| Formula | Symmetry | System | Theory | Remark | Ionization potential [eV] |
|---|---|---|---|---|---|
| rhombohedral BiMgSrI | #166 | freestanding sheet, 2 layers | HSE06+D3 | - | 5.31 |
| monoclinic HgSbTeI(010) | #8 | 10.6 Å film | HISS | - | 5.45 |
| YbLiO₂ | - | (001)-oriented slab, about 7 Å thick | DFT-HSE06 | 4f levels left out | 5.08 |
| NiLi₂O₂ | - | (0001)-oriented slab, about 10 Å thick | DFT-r2SCAN | - | 2.94 |
| orthorhombic Cu₂BaTe₂(010) | #62 | 8.8 Å film | r²SCAN+D4 | - | 3.86 |
| rhombohedral HgSnCs₂Br₆(11-20) | #148 | 12.0 Å film | DFT-HSE06 | - | 6.03 |
| Ta2RuNiSi2 | R3m | (11-20) surface, 8.1 Å film | DFT-HSE06 | - | 4.41 |
| tetragonal BaGeP₂(110) | #122 | 10.2 Å film | DFT-PBEsol | - | 4.15 |
| monoclinic AgBS₂(001) | #15 | 9.2 Å film | DFT-PBEsol | - | 5.95 |
| monoclinic Ge₆SiC(010) | #8 | 7.5 Å film | DFT-r2SCAN | - | 4.82 |
| Ca3CrN3 | Cmcm | (001) surface, 10.0 Å film | DFT-HSE06 | - | 3.46 |
| NiSn₂F₆ | - | freestanding sheet | DFT-HSE06 | - | 7.82 |
| BSe | - | freestanding sheet | r²SCAN-L | - | 5.70 |
| Pb3SnSe2Te2 | Cm | (010) surface, 11.0 Å film | DFT-HSE06 | - | 4.73 |
| monoclinic CrRbCl₃(100) | #15 | 12.0 Å film | vdW-DF2 | not the ground state | 4.00 |
| monoclinic Bi₂Ge₂O₇(110) | #12 | 11.3 Å film | DFT-HSE06 | - | 6.90 |